the Sn-doped Σ3 (112)[1-10] symmetric tilt grain boundary of fcc Rh (substituting for Rh, 2.83 solute atoms per nm²) was studied in r2SCAN, where its shortest Sn–Rh interatomic distance equals 2.63 Å, its net atomic charge of the Sn solute from Bader analysis equals 0.89 e and its solute-induced expansion normal to the boundary (relative to the clean boundary) equals 0.12 Å.